| crystal | system | method | remark | minimum N–Ga bond length [angstrom] | max. N-Ga bond distance [angstrom] | distance from surface N to the bonded Pt atom of the adsorbate [angstrom] |
|---|---|---|---|---|---|---|
| bare GaN(10-10) | surface N atom (bonded to 3 Ga, and to Pt of the adsorbate; 0.1 Å above the adsorbate-free surface's top heavy atom) beside reacted Pt(MeCp)Me3 (split into C8H13Pt (on Ga and N) and CH3 (on Ga)), coverage 1.01 per nm² | r2SCAN+rVV10 | other products may be lower | 1.90 | 1.96 | 2.35 |